Simulation summary

Q: What does PBE+D3(BJ) give for ZrSeTe (space group P-6m2) ([11-20] axis strained uniaxially by +2%) (remark: doubtful)?
A: The near-Fermi-level density of states (DOS, window half-width ≈ 0.2 eV) is 0.393 states/eV per atom.

Q: What does GGA-PBE give for WRuO4 (space group Cmmm) (+2.4% biaxial strain in the (001) plane, other dimensions held)?
A: The near-Fermi-level density of states (DOS, window half-width ≈ 0.2 eV) is 0.470 states/eV per atom, the strain energy per atom is 21.51 meV atom⁻¹ and the mean biaxial stress (tension positive) is 12.78 GPa.

Task: estimate the GGA-PBEsol result for Hf2Zr2TiN5 (space group Immm).
Answer: near-Fermi-level density of states (DOS, window half-width ≈ 0.2 eV) 0.329 states/eV per atom

Q: What does GGA-PBEsol give for Na4AuTl3 (space group P-4m2) (remark: doubtful: it relaxed to a cell whose proportions differ from the given one's by over 8%)?
A: The near-Fermi-level density of states (DOS, window half-width ≈ 0.2 eV) is 0.370 states/eV per atom.

Q: What does GGA-PBEsol give for LuIr3B2 (space group P6/mmm) (remark: doubtful)?
A: The near-Fermi-level density of states (DOS, window half-width ≈ 0.2 eV) is 0.322 states/eV per atom.

Q: What does GGA-PBE give for CdSnTe2 (space group P4mm)?
A: The near-Fermi-level density of states (DOS, window half-width ≈ 0.2 eV) is 0.409 states/eV per atom.

Task: estimate the PBEsol+SOC result for hexagonal ReB2.
Answer: near-Fermi-level density of states (DOS, window half-width ≈ 0.2 eV) 0.219 states/eV per atom

Q: What does DFT-LDA give for ordered Sn0.25Si0.75 (space group P-4m2) (constrained to the GeSi3 lattice) (remark: doubtful)?
A: The near-Fermi-level density of states (DOS, window half-width ≈ 0.2 eV) is 0.034 states/eV per atom.

Task: estimate the rev-vdW-DF2 result for SnCrMoSe6 (space group P3m1).
Answer: near-Fermi-level density of states (DOS, window half-width ≈ 0.2 eV) 0.431 states/eV per atom, spin polarization near the Fermi level 44.96 % and largest single-site spin moment (m_max) 2.592 Bohr magnetons

Task: estimate the GGA-PBE result for MnCo2Pd (space group P4mm) ([110] axis strained uniaxially by +3%).
Answer: near-Fermi-level density of states (DOS, window half-width ≈ 0.2 eV) 0.751 states/eV per atom, average electron speed at the Fermi level 2.856 10⁵ m/s, spin polarization near the Fermi level -52.46 % and largest single-site spin moment (m_max) 3.444 Bohr magnetons

Q: What does DFT-LDA give for TiSSe (space group P-3m1) (-1% uniaxial strain along [1-100])?
A: The near-Fermi-level density of states (DOS, window half-width ≈ 0.2 eV) is 0.283 states/eV per atom.

Q: What does GGA-PBEsol give for Sn2CGe (space group Pmm2) (at 1.5 gigapascals)?
A: The near-Fermi-level density of states (DOS, window half-width ≈ 0.2 eV) is 0.297 states/eV per atom and the average electron speed at the Fermi level is 7.686 10⁵ m/s.

Q: What does GGA-PBE give for cubic ZrAl3?
A: The near-Fermi-level density of states (DOS, window half-width ≈ 0.2 eV) is 0.451 states/eV per atom, the average electron speed at the Fermi level is 7.375 10⁵ m/s, the direction-averaged ωp is 6.677 eV and the direction-averaged resistivity scaling figure of merit (ρ0λ) is 9.534 10⁻¹⁶ Ω m².

Task: estimate the GGA-PBEsol result for Ag3In3Bi2 (space group Pm).
Answer: near-Fermi-level density of states (DOS, window half-width ≈ 0.2 eV) 0.391 states/eV per atom

Task: estimate the DFT-LDA result for Au2SrSnO4 (space group P-3m1) (+2.4% (10-10) biaxial strain) (remark: doubtful: the average over energy may be far from the value at the Fermi level itself, and can even change the other way).
Answer: near-Fermi-level density of states (DOS, window half-width ≈ 0.2 eV) 0.693 states/eV per atom

Q: What does GGA-PBEsol give for L11 NiCu (space group R-3m) (remark: doubtful)?
A: The near-Fermi-level density of states (DOS, window half-width ≈ 0.2 eV) is 0.845 states/eV per atom.

Q: What does WC give for Cs2HfZrBr6 (space group P-3m1)?
A: The near-Fermi-level density of states (DOS, window half-width ≈ 0.2 eV) is 0.568 states/eV per atom.

Q: What does DFT-LDA give for TaNbCN (space group P-6m2) (-1% (0001) biaxial strain)?
A: The near-Fermi-level density of states (DOS, window half-width ≈ 0.2 eV) is 0.479 states/eV per atom.

Q: What does DFT-LDA give for hexagonal TaSi2 (-2.25% biaxial (11-20) strain at constant perpendicular cell length)?
A: The near-Fermi-level density of states (DOS, window half-width ≈ 0.2 eV) is 0.318 states/eV per atom.

Q: What does GGA-PBE give for Pt?
A: The near-Fermi-level density of states (DOS, window half-width ≈ 0.2 eV) is 1.874 states/eV per atom, the average electron speed at the Fermi level is 4.120 10⁵ m/s, the VRH shear modulus G is 53.61 GPa, the modulus of elasticity (Hill average) is 150.1 GPa, the elastic stiffness coefficient c11 is 308.1 GPa and the elastic stiffness coefficient c12 is 221.3 GPa.
Experimentally, it has a shear modulus of 64 GPa (approximate, depends on sample preparation), a Young's modulus of 171 GPa (298 K, commercially pure), a C11 of 358 GPa (fcc) and a C12 of 250.7 GPa (fcc, 298 K).

Q: What does MS2 give for NbPI (space group P3m1)?
A: The near-Fermi-level density of states (DOS, window half-width ≈ 0.2 eV) is 0.944 states/eV per atom and the average electron speed at the Fermi level is 3.088 10⁵ m/s.

Task: estimate the r²SCAN result for TiTaMo2 (space group P4/mmm).
Answer: near-Fermi-level density of states (DOS, window half-width ≈ 0.2 eV) 1.249 states/eV per atom and average electron speed at the Fermi level 4.487 10⁵ m/s

Q: What does GGA-PBEsol give for hexagonal FeTe ([0001] axis strained uniaxially by +1%)?
A: The near-Fermi-level density of states (DOS, window half-width ≈ 0.2 eV) is 0.855 states/eV per atom, the average electron speed at the Fermi level is 3.432 10⁵ m/s, the spin polarization near the Fermi level is -9.91 %, the largest single-site spin moment (m_max) is 1.496 Bohr magnetons, the strain energy per atom is 0.985 meV atom⁻¹ and the applied uniaxial stress (σ > 0 for tension) is 1.757 GPa.
In experiments on unstrained FeTe (P4/nmm), the ordered moment is 2 μB (for Fe, approximate, slightly off-stoichiometric).

Q: What does revPBE give for Ni2Ge3 (space group P-3m1)?
A: The near-Fermi-level density of states (DOS, window half-width ≈ 0.2 eV) is 0.566 states/eV per atom.